PBEsol run on O on N's site in a stack of amorphous HfO2 between TiN(001) electrodes, electrode termination layer at interface 1, number of Ti neighbours = 5, sheet density 8.6×10¹³/cm² (remark: one site in one model) finished: Bader charge of the O atom = -1.33 e